{"compound": "MgZnSi2As4", "space_group": "I-4, #82", "method": "r2SCAN", "density [g/cm³]": 4.12, "energy above competing phases [meV/atom]": 14, "cohesive energy [eV/atom]": 3.34}
{"compound": "BiCuI", "space_group": "R-3m", "method": "r²SCAN+rVV10", "density [g/cm³]": 7.12}